According to PET-OMat-S (machine-learned potential), In2GaAlSeS5 in P1, triclinic has an average volume per atom of 21.1 Å3/atom. At the optB88-vdW level, Bi3SbS2Te4 in Cm, monoclinic shows an average volume per atom of 32.8 Å3/atom. At the PBEsol+D3 level, orthorhombic Sb2Se3 in Pnma shows a harmonic average of the effective mass of holes over crystal directions of 0.412 mₑ. At the DFT (PBEsol) level, the (100) facet of barium zirconium sulfide Ba2ZrS4 in I4/mmm, tetragonal (slab thickness = 4.9 Å) shows an electron affinity χ of 3.06 eV. According to rSCAN, a C atom occupying a N lattice site (C(N)) (next to 4 Si) in ordered Ge0.5Si2.5N4 in R-3m, rhombohedral (12.5% C-doped) has a total spin magnetic moment of the cell of 0.994 Bohr magnetons and a largest local magnetic moment (spin contribution) of 0.342 Bohr magnetons. At the DFT (PBE) level, a Sb atom occupying a Si lattice site (Sb(Si)) in Sn3Ge2Si in P3m1, trigonal (1 out of 4) shows a unit cell dimension a of 4.415 angstrom, a unit-cell parameter c of 10.80 angstrom, an average distance from the dopant site to its 4 nearest neighbors of 2.837 angstrom and a lattice volume change on a per-atom basis of 3.348 %. At the rSCAN level, a film with its surfaces parallel to the (001) planes of In (film thickness ~13 Å) (remark: doubtful) shows a mean density of states in a window of roughly ±0.2 eV centred on E_F of 0.304 states/eV per atom. According to HSE06 hybrid DFT, the hexagonal InN (10-10) surface (slab thickness = 6.2 Å) has an electron affinity χ of 4.43 eV. Experiment gives InN (P63mc) an electron affinity of 5.8 eV (approximate).